r²SCAN gives cleavage along the (101) plane of HfO2 [P21/c] (baddeleyite structure, axes a < b < c, β = 100°, cut between atomic planes 1.10 Å apart, with O outermost on both sides) (remark: on a k-mesh that may miss the band edges) a computed band gap (rigidly separated, far apart) of 2.91 eV.

HSE06 ΔSCF on r2SCAN+rVV10 geometries gives an Al atom (bonded to 3 C, and to O of the surface) of intact adsorbed Al(iPr)3 on α-cristobalite SiO2(101) with 4.9 single silanols per nm² (coverage 0.61 per nm²) (remark: its lab check passed, but had no case like this; its calibration, in a metal, may not carry over) a core-level Al 2p3/2 binding energy (from the vacuum level of the adsorbate-free surface, calibrated to one measured line) of 77.30 eV.